According to scalar-relativistic r²SCAN, the isolated neutral Li–Tc diatomic system (μ < 0 if Tc is δ−, lowest-energy electronic solution found) has a μ(R = 1.4 Å) of -2.61 D, a μ(R = 1.5 Å) of -2.33 D, a μ(R = 1.6 Å) of -2.17 D, a μ(R = 1.8 Å) of -2.22 D, a μ(R = 2 Å) of -2.50 D and a μ(R = 2.2 Å) of -2.65 D.
At the ωB97X-D3(BJ) level, gaseous MoH2(SiH3)Cp shows a magnitude of the dipole moment of 2.17 D.
According to ωB97M-V without VV10//ωB97X-D3(BJ), gaseous SnClBr3 (name: tribromochlorotin) has a permanent electric dipole moment of 0.47 D.
At the ωB97M-V without VV10//ωB97X-D3(BJ) level, gaseous NiHF (name: fluorohydridonickel) shows a permanent electric dipole moment of 2.28 D.
At the ωB97M-V without VV10//ωB97X-D3(BJ) level, gaseous HfCl3(StBu) (name: (tert-butanethiolato)trichlorohafnium) shows a permanent electric dipole moment of 3.01 D.
At the ωB97M-V without VV10//ωB97X-D3(BJ) level, gaseous MnMe(CO)2 (name: dicarbonyl(methyl)manganese) shows a permanent electric dipole moment of 1.91 D.
At the ωB97M-V without VV10//ωB97X-D3(BJ) level, gaseous MoCl5(SMe) (name: pentachloro(methanethiolato)molybdenum) (remark: spin-contaminated) shows a permanent electric dipole moment of 3.34 D.
According to PBE0-D3(BJ), gaseous [ZnMe(OAc)]2 has a total dipole moment of 2.29 D, a HOMO energy level of -7.52 eV, a calculated HOMO–LUMO gap of 6.95 eV, a ZPVE of 458.4 kJ/mol, a S°(298 K) of 612 J/(mol K) and a strongest IR band position (harmonic) of 1680 1/cm.
At the PBE0-D3(BJ) level, gaseous [V(NEtMe)4]2 (remark: a ground state's spin is unsure) shows a total dipole moment of 0.08 D, a HOMO energy level of -5.58 eV, a calculated HOMO–LUMO gap of 4.88 eV, a ZPVE of 2322.5 kJ/mol, a S°(298 K) of 1188 J/(mol K) and a strongest IR band position (harmonic) of 1020 1/cm.
At the ωB97M-V without VV10//ωB97X-D3(BJ) level, gaseous InF3(C2H4) (name: (ethylene)trifluoroindium) shows a permanent electric dipole moment of 4.61 D.
At the PBE0-D3(BJ) level, gaseous MgCpF shows a total dipole moment of 2.72 D, a HOMO energy level of -7.26 eV, a calculated HOMO–LUMO gap of 6.51 eV, a ZPVE of 225.6 kJ/mol, a S°(298 K) of 324 J/(mol K) and a strongest IR band position (harmonic) of 814 1/cm.
At the PBE0-D3(BJ) level, gaseous LaCl2(OiPr) shows a total dipole moment of 4.81 D, a HOMO energy level of -8.08 eV, a calculated HOMO–LUMO gap of 6.11 eV, a ZPVE of 260.1 kJ/mol, a S°(298 K) of 459 J/(mol K) and a strongest IR band position (harmonic) of 1167 1/cm.
At the PBE0-D3(BJ) level, gaseous GeH2(CO) shows a total dipole moment of 0.61 D, a HOMO energy level of -6.95 eV, a calculated HOMO–LUMO gap of 5.29 eV, a ZPVE of 54.1 kJ/mol, a S°(298 K) of 288 J/(mol K) and a strongest IR band position (harmonic) of 2171 1/cm.
According to ωB97M-V without VV10//ωB97X-D3(BJ), gaseous SnO (name: tin monoxide) has a permanent electric dipole moment of 4.50 D.
According to ωB97M-V without VV10//ωB97X-D3(BJ), gaseous AlCl(OSiMe3) (name: chloro(trimethylsiloxo)aluminium) has a permanent electric dipole moment of 1.25 D.
At the ωB97X-D3(BJ) level, gaseous RhHCp(OH)(CO) shows a magnitude of the dipole moment of 3.64 D.
According to PBE0-D3(BJ), gaseous AuMe(thf) (thf: tetrahydrofuran) has a total dipole moment of 4.85 D, a HOMO energy level of -6.34 eV, a calculated HOMO–LUMO gap of 5.95 eV, a ZPVE of 407.2 kJ/mol, a S°(298 K) of 410 J/(mol K) and a strongest IR band position (harmonic) of 3039 1/cm.
According to scalar-relativistic r²SCAN, the isolated neutral B–O diatomic system (μ < 0 if O is δ−, lowest-energy electronic solution found) has a μ(R = 0.05 Å) of 0.03 D, a μ(R = 0.07 Å) of 0.29 D, a μ(R = 0.1 Å) of 1.69 D, a μ(R = 0.125 Å) of 1.41 D, a μ(R = 0.15 Å) of 0.41 D and a μ(R = 0.2 Å) of -0.76 D.
At the ωB97X-D3(BJ) level, gaseous Si3H8 shows a magnitude of the dipole moment of 0.11 D.
According to PBE0-D3(BJ), gaseous AlF3(NHMe2) has a total dipole moment of 6.37 D, a HOMO energy level of -9.85 eV, a calculated HOMO–LUMO gap of 9.16 eV, a ZPVE of 274.1 kJ/mol, a S°(298 K) of 391 J/(mol K) and a strongest IR band position (harmonic) of 867 1/cm.
According to ωB97X-D3(BJ), gaseous Ir(NH2NH)(chd) (chd: 1,3-cyclohexadiene) has a magnitude of the dipole moment of 2.71 D.
At the rev-vdW-DF2 level, gaseous Hf(C8H14NO2)2(OiPr)2 (C8H14NO2 has SMILES CCN(CC)C(=O)C=C(C)[O-]) (from the crystal with space group P21/c, 4 formula units per primitive cell, hypothetical packing copied from the Zr analogue) shows a dipole moment magnitude of 8.59 D and a ⟨Hf–O⟩ of 2.076 Å.
At the ωB97M-V without VV10//ωB97X-D3(BJ) level, gaseous MoBr2(CO) (name: dibromo(carbonyl)molybdenum) shows a permanent electric dipole moment of 1.99 D.
According to ωB97X-D3(BJ), gaseous doublet CoH2Cl2 (remark: a species has a lower, rearranged form; a species is a high-lying doublet, not what would really form) has a magnitude of the dipole moment of 0.23 D.
At the PBE0-D3(BJ) level, gaseous [Mo(OH)5]2 (remark: a ground state's spin is unsure) shows a total dipole moment of 0.14 D, a HOMO energy level of -6.73 eV, a calculated HOMO–LUMO gap of 4.04 eV, a ZPVE of 374.3 kJ/mol, a S°(298 K) of 566 J/(mol K) and a strongest IR band position (harmonic) of 659 1/cm.
According to ωB97M-V without VV10//ωB97X-D3(BJ), gaseous SnCl3(O2CH) (name: trichloro(formato)tin) has a permanent electric dipole moment of 2.74 D.
At the rev-vdW-DF2 level, gaseous Pt(C8H8F6NO2)2 (C8H8F6NO2 has SMILES COCCN=C(C=C([O-])C(F)(F)F)C(F)(F)F) (from the crystal with space group P-1, 2 formula units per primitive cell, hypothetical packing copied from the Pd analogue, an ordered model of a disordered crystal) shows a dipole moment magnitude of 2.82 D, a ⟨Pt–O⟩ of 1.993 Å and a ⟨Pt–N⟩ of 2.039 Å.
According to ωB97M-V without VV10//ωB97X-D3(BJ), gaseous GaMe2(tBu) (name: (tert-butyl)dimethylgallium) has a permanent electric dipole moment of 0.13 D.
At the PBE0-D3(BJ) level, gaseous [BPh3]2 shows a total dipole moment of 0.00 D, a HOMO energy level of -6.98 eV, a calculated HOMO–LUMO gap of 4.94 eV, a ZPVE of 1467.7 kJ/mol, a S°(298 K) of 788 J/(mol K) and a strongest IR band position (harmonic) of 1286 1/cm.
At the rev-vdW-DF2 level, gaseous Ni(tmeda)(C8H4F3O2S)2 (C8H4F3O2S has SMILES O=C(C=C([O-])C(F)(F)F)c1cccs1) (from the crystal with space group P21/c, 4 formula units per primitive cell) shows a dipole moment magnitude of 0.63 D, a ⟨Ni–O⟩ of 2.019 Å and a ⟨Ni–N⟩ of 2.140 Å.
At the ωB97M-V without VV10//ωB97X-D3(BJ) level, gaseous TaF5(NH3) (name: amminepentafluorotantalum) shows a permanent electric dipole moment of 5.06 D.
According to PBE0-D3(BJ), gaseous BiH2(NEt2) has a total dipole moment of 0.89 D, a HOMO energy level of -6.04 eV, a calculated HOMO–LUMO gap of 5.35 eV, a ZPVE of 396.6 kJ/mol, a S°(298 K) of 408 J/(mol K) and a strongest IR band position (harmonic) of 1747 1/cm.